Calculated properties

C14H26CuO20S2 (P-1, #2); r²SCAN+rVV10; mean Bader charge (Cu) 1.32 e; mean Bader charge (H) 0.52 e; mean Bader charge (C) 0.30 e; mean Bader charge (O) -1.28 e; mean Bader charge (S) 3.35 e
In5Np2Cl12 (C2/m, #12); r²SCAN+U; mean Bader charge (In) 0.89 e; mean Bader charge (Np) 2.12 e; mean Bader charge (Cl) -0.72 e
Cr2Ni9Ga (P4/mmm, #123); r²SCAN; mean Bader charge (Cr) 0.85 e; mean Bader charge (Ni) -0.24 e; mean Bader charge (Ga) 0.44 e
CsCuPS3 (P21/c, #14); r²SCAN+rVV10; mean Bader charge (Cs) 0.83 e; mean Bader charge (Cu) 0.45 e; mean Bader charge (P) 1.26 e; mean Bader charge (S) -0.85 e
ScRu5Ga4 (P4/mmm); r²SCAN; mean Bader charge (Sc) 1.49 e; mean Bader charge (Ru) -0.71 e; mean Bader charge (Ga) 0.51 e
MgCr2Al10 (Cmcm, #63); r²SCAN; mean Bader charge (Mg) 1.59 e; mean Bader charge (Cr) -1.10 e; mean Bader charge (Al) 0.06 e
FeO3 (C2/m); r²SCAN+U+rVV10; mean Bader charge (Fe) 1.90 e; mean Bader charge (O) -0.63 e
Bi2CdO4 (I41/amd, #141); r²SCAN; mean Bader charge (Bi) 1.81 e; mean Bader charge (Cd) 1.32 e; mean Bader charge (O) -1.23 e
Ta5Tc3 (P4/mmm); r²SCAN; mean Bader charge (Ta) 0.64 e; mean Bader charge (Tc) -1.07 e
CaCu2GaF8 (C2/m); r²SCAN+U; mean Bader charge (Ca) 1.70 e; mean Bader charge (Cu) 1.16 e; mean Bader charge (Ga) 2.20 e; mean Bader charge (F) -0.78 e
CuZn2TeO6 (P21/c, #14); r²SCAN+U; mean Bader charge (Cu) 1.26 e; mean Bader charge (Zn) 1.39 e; mean Bader charge (Te) 3.42 e; mean Bader charge (O) -1.24 e
Ba3CeSn2O9 (P-3m1, #164); r²SCAN; mean Bader charge (Ba) 1.59 e; mean Bader charge (Ce) 2.32 e; mean Bader charge (Sn) 2.55 e; mean Bader charge (O) -1.35 e